| Formula | Case | Theory | Remark | Result |
|---|---|---|---|---|
| a-InGaZnO4 (low density, 5.53 g/cc) | O atom (bonded to 2 In and 1 Zn at 1.96 to 2.12 Å), defect-free, quenched sample 8 | HSE06 on r2SCAN geometries | such values missed their lab check; a learned potential made the glass | C_Q(¹⁷O) -3.98 MHz |
| amorphous gallium-zinc oxide (5:1 Ga:Zn) | O atom (bonded to 3 Ga; 2.54 Å from the defect) at an O vacancy holding one H (charge -1; as H on metal; the missing O was bonded to 2 Ga and 1 Zn; nearest metals Ga at 1.2 Å, Ga at 1.8 Å, Zn at 2.5 Å, Ga at 3.3 Å and Ga at 3.3 Å) | HSE06 on r2SCAN geometries | such values missed their lab check; a learned potential made the glass; metals trap two of the electrons, and in HSE06 such forms are almost never as stable as charge +1 | C_Q(¹⁷O) 5.95 MHz |
| amorphous In-Ga-Zn oxide (In:Ga:Zn = 1:3:2) | O atom (bonded to 1 In, 1 Ga and 1 Zn at 1.81 to 2.09 Å), defect-free, quenched sample 4 | HSE06 on r2SCAN geometries | such values missed their lab check; a learned potential made the glass | C_Q(¹⁷O) 5.21 MHz |
| amorphous In-Ga-Zn-O (In:Ga:Zn = 5:1:6) | O atom (bonded to 2 In and 2 Zn; 3.63 Å from the defect) (the higher in coupling of 2 such) at an O vacancy (charge 0; the missing O was bonded to 2 In and 2 Zn; nearest metals Zn at 1.7 Å, In at 1.8 Å, In at 2.0 Å, Zn at 2.4 Å and Zn at 3.1 Å) | DFT (r2SCAN) | such values missed their lab check; a learned potential made the glass | C_Q(¹⁷O) 2.96 MHz; quadrupolar asymmetry parameter ηQ 0.62 |
| amorphous gallium-zinc oxide (1:1 Ga:Zn) | O atom (bonded to 4 Zn; 3.14 Å from the defect) at an O vacancy holding two H (charge +2; as one H on metal and a hydroxyl; the missing O was bonded to 2 Ga and 2 Zn; nearest metals Ga at 1.8 Å, Zn at 2.6 Å, Zn at 2.9 Å, Ga at 3.0 Å and Zn at 3.1 Å) | HSE06 on r2SCAN geometries | such values missed their lab check; a learned potential made the glass | C_Q(¹⁷O) 1.76 MHz |
| amorphous In-Ga-Zn-O (In:Ga:Zn = 1:3:6) | O atom (of a hydroxyl; neighbours Zn at 2.03 Å (which has 4 O), Zn at 2.11 Å (5 O), In at 2.28 Å (5 O); H at 1.002 Å; 1.0 Å from the defect) at interstitial H (charge +1; as a hydroxyl; nearest metals Zn at 2.4 Å, Zn at 2.5 Å, Zn at 2.7 Å, Ga at 2.9 Å and In at 2.9 Å) | LAK on r2SCAN geometries | such values missed their lab check; a learned potential made the glass | C_Q(¹⁷O) -4.06 MHz; quadrupolar asymmetry parameter ηQ 0.26 |
| amorphous indium-gallium oxide (3:1 In:Ga) | O atom (bonded to 3 In; 3.47 Å from the defect) at interstitial H (charge +1; as a hydroxyl; nearest metals In at 2.6 Å, In at 2.7 Å, In at 2.8 Å, Ga at 2.9 Å and In at 3.5 Å) | LAK on r2SCAN geometries | such values missed their lab check; a learned potential made the glass | C_Q(¹⁷O) 5.07 MHz |
| amorphous In-Ga-Zn-O (In:Ga:Zn = 3:1:2) | O atom (bonded to 1 In, 2 Ga and 1 Zn; 3.14 Å from the defect) at an O vacancy (charge +2; the missing O was bonded to 2 In and 1 Ga; nearest metals Ga at 2.4 Å, In at 2.6 Å, Ga at 3.2 Å, In at 3.3 Å and Zn at 3.4 Å) | HSE06 on r2SCAN geometries | such values missed their lab check; a learned potential made the glass | C_Q(¹⁷O) -2.56 MHz |
| amorphous indium-gallium oxide (2:1 In:Ga) | O atom (bonded to 3 In and 1 Ga; 2.35 Å from the defect) at an O vacancy (charge +2; the missing O was bonded to 3 In and 1 Ga; nearest metals In at 2.1 Å, Ga at 2.1 Å, In at 2.4 Å, In at 2.7 Å and Ga at 3.1 Å) | HSE06 on r2SCAN geometries | such values missed their lab check; a learned potential made the glass | C_Q(¹⁷O) -3.42 MHz |
| amorphous indium-zinc oxide (1:1 In:Zn) | O atom (bonded to 2 In and 2 Zn; 3.60 Å from the defect) at interstitial H (charge +1; as a hydroxyl; nearest metals Zn at 2.2 Å, Zn at 2.3 Å, In at 2.4 Å, Zn at 2.8 Å and In at 2.9 Å) | HSE06 on r2SCAN geometries | such values missed their lab check; a learned potential made the glass | C_Q(¹⁷O) 1.52 MHz |
| amorphous indium-gallium oxide (1:2 In:Ga) | O atom (bonded to 3 Ga at 1.87 to 1.99 Å), defect-free, quenched sample 2 | LAK on r2SCAN geometries | such values missed their lab check; a learned potential made the glass | C_Q(¹⁷O) 3.50 MHz |
| amorphous In-Ga-Zn-O (In:Ga:Zn = 1:2:1) | O atom (bonded to 2 In and 1 Ga at 1.84 to 2.13 Å), defect-free, quenched sample 3 | r2SCAN with semicore states | such values missed their lab check; a learned potential made the glass; the sign means little, as η is near 1 | C_Q(¹⁷O) 4.78 MHz |
| amorphous In-Ga-Zn-O (In:Ga:Zn = 2:3:1) | O atom (bonded to 2 In and 1 Ga at 1.86 to 2.12 Å), defect-free, quenched sample 2 | DFT (r2SCAN) | such values missed their lab check; a learned potential made the glass | C_Q(¹⁷O) 5.20 MHz; quadrupolar asymmetry parameter ηQ 0.73 |
| amorphous In-Ga-Zn oxide (In:Ga:Zn = 1:4:1) | O atom (bonded to 3 Ga; 2.83 Å from the defect) at an O vacancy holding one H (charge +1; as H on metal; the missing O was bonded to 3 Ga; nearest metals Ga at 1.8 Å, Ga at 2.0 Å, Ga at 2.1 Å, Ga at 2.8 Å and Ga at 3.4 Å) | DFT (r2SCAN) | such values missed their lab check; a learned potential made the glass | C_Q(¹⁷O) 4.79 MHz; quadrupolar asymmetry parameter ηQ 0.60 |
| amorphous In-Ga-Zn-O (In:Ga:Zn = 2:1:1) | O atom (bonded to 2 In and 1 Ga; 2.96 Å from the defect) at an O vacancy holding one H (charge +1; as H on metal; the missing O was bonded to 3 In and 1 Ga; nearest metals In at 2.0 Å, Ga at 2.0 Å, In at 2.7 Å, In at 3.3 Å and Ga at 3.6 Å) | DFT (r2SCAN) | such values missed their lab check; a learned potential made the glass | C_Q(¹⁷O) 4.44 MHz; quadrupolar asymmetry parameter ηQ 0.34 |
| amorphous In-Ga-Zn-O (In:Ga:Zn = 3:1:1) | O atom (bonded to 4 In; 3.76 Å from the defect) at an O vacancy holding one H (charge -1; as H on metal; the missing O was bonded to 3 In; nearest metals In at 1.8 Å, In at 2.0 Å, In at 2.5 Å, Zn at 2.6 Å and In at 3.6 Å) | DFT (r2SCAN) | such values missed their lab check; a learned potential made the glass; metals trap two of the electrons, and in HSE06 such forms are almost never as stable as charge +1; the sign means little, as η is near 1 | C_Q(¹⁷O) -2.97 MHz; quadrupolar asymmetry parameter ηQ 0.95 |
| amorphous indium-zinc oxide (2:1 In:Zn) | O atom (bonded to 2 In and 1 Zn; 3.70 Å from the defect) at an O vacancy holding one H (charge -1; as H on metal; the missing O was bonded to 3 In; nearest metals In at 2.0 Å, In at 2.0 Å, In at 2.2 Å, In at 3.3 Å and In at 3.8 Å) | LAK on r2SCAN geometries | such values missed their lab check; a learned potential made the glass; the structure isn't a minimum in HSE06; it may ionize in a larger cell; metals trap two of the electrons, and in HSE06 such forms are almost never as stable as charge +1; includes a lasting rearrangement of the glass | C_Q(¹⁷O) 4.51 MHz |
| amorphous In-Ga-Zn-O (In:Ga:Zn = 1:1:2) | O atom (bonded to 1 In and 3 Zn; 3.37 Å from the defect) at interstitial H (charge -1; as H on metal; nearest metals Zn at 1.7 Å, In at 1.9 Å, Ga at 2.9 Å, Zn at 3.4 Å and Zn at 3.5 Å) | LAK on r2SCAN geometries | such values missed their lab check; a learned potential made the glass; usually not the lowest form at this charge | C_Q(¹⁷O) -3.47 MHz |
| amorphous In-Ga-Zn-O (In:Ga:Zn = 4:2:3) | O atom (bonded to 2 In and 2 Zn; 2.21 Å from the defect) at interstitial H (charge -1; as a hydroxyl; nearest metals Zn at 2.3 Å, Zn at 2.5 Å, Zn at 2.7 Å, In at 2.7 Å and In at 2.8 Å) | LAK on r2SCAN geometries | such values missed their lab check; a learned potential made the glass; it may ionize in a larger cell; metals trap two of the electrons, and in HSE06 such forms are almost never as stable as charge +1 | C_Q(¹⁷O) 2.95 MHz |
| amorphous In-Ga-Zn-O (In:Ga:Zn = 5:1:3) | O atom (bonded to 4 In at 2.13 to 2.28 Å), defect-free, quenched sample 4 | r2SCAN with semicore states | such values missed their lab check; a learned potential made the glass | C_Q(¹⁷O) -1.04 MHz |
| amorphous In-Ga oxide (In:Ga = 1:1) | O atom (bonded to 4 In; 2.81 Å from the defect) at an O vacancy holding two H (charge +2; as one H on metal and a hydroxyl; the missing O was bonded to 1 In and 2 Ga; nearest metals Ga at 1.6 Å, In at 2.1 Å, Ga at 2.7 Å, Ga at 3.0 Å and In at 3.2 Å) | HSE06 on r2SCAN geometries | such values missed their lab check; a learned potential made the glass | C_Q(¹⁷O) 1.86 MHz |
| amorphous In-Ga-Zn oxide (In:Ga:Zn = 4:1:1) | O atom (bonded to 4 In; 2.86 Å from the defect) at an O vacancy (charge +2; the missing O was bonded to 3 In and 1 Zn; nearest metals Zn at 2.1 Å, In at 2.4 Å, In at 2.7 Å, In at 2.8 Å and Ga at 3.2 Å) | DFT (r2SCAN) | such values missed their lab check; a learned potential made the glass; includes a lasting rearrangement of the glass | C_Q(¹⁷O) -1.00 MHz; quadrupolar asymmetry parameter ηQ 0.36 |
| amorphous In-Ga-Zn-O (In:Ga:Zn = 3:2:1) | O atom (bonded to 1 In and 2 Ga; 3.49 Å from the defect) at interstitial H (charge +1; as a hydroxyl; nearest metals Zn at 2.4 Å, Ga at 2.5 Å, In at 2.6 Å, In at 2.9 Å and Ga at 3.0 Å) | DFT (r2SCAN) | such values missed their lab check; a learned potential made the glass | C_Q(¹⁷O) 4.56 MHz; quadrupolar asymmetry parameter ηQ 0.15 |
| amorphous indium-zinc oxide (1:3 In:Zn) | O atom (bonded to 1 In and 3 Zn at 1.91 to 2.11 Å), defect-free, quenched sample 3 | HSE06 on r2SCAN geometries | such values missed their lab check; a learned potential made the glass | C_Q(¹⁷O) 2.34 MHz |
| amorphous gallium-zinc oxide (1:5 Ga:Zn) | O atom (of a hydroxyl; neighbours Ga at 1.89 Å (which has 4 O), Zn at 1.96 Å (4 O); H at 0.988 Å; 0.99 Å from the defect) at interstitial H (charge +1; as a hydroxyl; nearest metals Ga at 2.3 Å, Zn at 2.6 Å, Ga at 2.7 Å, Zn at 2.9 Å and Zn at 3.1 Å) | DFT (r2SCAN) | such values missed their lab check; a learned potential made the glass | C_Q(¹⁷O) -5.59 MHz; quadrupolar asymmetry parameter ηQ 0.84 |
| amorphous In-Ga-Zn-O (In:Ga:Zn = 10:1:1) | O atom (bonded to 4 In; to 3 In without the defect; 3.68 Å from the defect) at interstitial H (charge +1; as a hydroxyl; nearest metals In at 2.7 Å, In at 2.7 Å, In at 2.8 Å, In at 2.8 Å and In at 2.9 Å) | LAK on r2SCAN geometries | such values missed their lab check; a learned potential made the glass | C_Q(¹⁷O) -1.33 MHz |
| amorphous In-Ga-Zn-O (In:Ga:Zn = 2:1:2) | O atom (bonded to 2 In and 2 Zn; 3.55 Å from the defect) at an O vacancy holding one H (charge +1; as H on metal; the missing O was bonded to 3 In and 1 Ga; nearest metals Ga at 1.8 Å, In at 2.4 Å, In at 2.5 Å, In at 2.5 Å and Ga at 3.6 Å) | HSE06 on r2SCAN geometries | such values missed their lab check; a learned potential made the glass | C_Q(¹⁷O) 2.06 MHz |
| amorphous In-Ga-Zn-O (In:Ga:Zn = 2:2:1) | O atom (bonded to 2 In, 1 Ga and 1 Zn at 1.89 to 2.30 Å), defect-free, quenched sample 5 | HSE06 on r2SCAN geometries | such values missed their lab check; a learned potential made the glass; the sign means little, as η is near 1 | C_Q(¹⁷O) 2.40 MHz |